DFT results

Formula	Space group	Case	Functional	Result
trigonal TiAsCl	P3m1, #156	+2% biaxial strain in the (0001) plane	HSE06	theoretical min. direct gap 1.772 eV
rhombohedral Na₂Cr₃TaO₈	R-3m, #166	-	PBE+U	formation energy -2.53 eV/atom